Task: estimate the r2SCAN+rVV10 result for a surface O atom (bonded to 3 Al, and to Ga of the adsorbate; level with the adsorbate-free surface's top heavy atom) beside intact adsorbed GaMe3 on pristine α-Al₂O₃(0001) (θ = 0.73 nm⁻²) (remark: at best metastable, as a reacted form is lower).
Answer: minimum bond distance r_min(O–Al) 1.78 Å, d_max(O–Al) 2.05 Å and bond length between surface O and adsorbate Ga 2.00 Å